Simulation summary

When VCs3Se4 (I-43m) is calculated with DFT-r2SCAN, the density ρ is 3.98 g/cm3 and the atomization energy per atom is 3.36 eV/atom.
When LiOH (Imm2) is calculated with r2SCAN+rVV10, the density ρ is 1.88 g/cm3, the formation energy with respect to competing phases is 102 meV/atom and the atomization energy per atom is 3.83 eV/atom. In experiments on LiOH (P4/nmm), the density is 1430 kg/m³, or 1.43 g/cm³ and the cohesive energy is 263.68 kcal/mol, or 3.8114 eV per atom (single crystal, 0 K).
When SnIrSc (P-62m) is calculated with DFT-r2SCAN, the density ρ is 10.47 g/cm3, the formation energy with respect to competing phases is -38 meV/atom, the atomization energy per atom is 5.66 eV/atom and the DOS(EF) is 0.45 per eV per atom.
We ran vdW-DF3-opt2 on AgHg2AuO4 (P-1) and found that its density ρ is 10.52 g/cm3 and its formation energy with respect to competing phases is 25 meV/atom.